{"formula": "gas-phase reaction Al(MeCp)I2 → AlHI2 + cyclo[C(CH2)CHCHCHCH]", "xc": "r²SCAN-D4//PBE0-D3(BJ)", "remark": "the same calculation in ωB97M-V missed its lab check on main-group barriers; the saddle lies below the separated products; a bond opens before this saddle, over an unknown barrier", "activation enthalpy ΔH‡ at 298 K, one step [kJ mol⁻¹]": 187.6}
{"formula": "gas-phase reaction Ni(dmap)2 → NiH(dmap) + CH3N(CH3)CH2C(CH3)O", "case": "dmap: 1-dimethylamino-2-propoxide", "xc": "RPBE//ωB97M-V", "remark": "the same calculation in ωB97M-V missed its lab check on main-group barriers; the saddle lies below the separated products; a ground state's spin is unsure; the products need a change of spin", "activation enthalpy ΔH‡ at 298 K, one step [kJ mol⁻¹]": 136.5}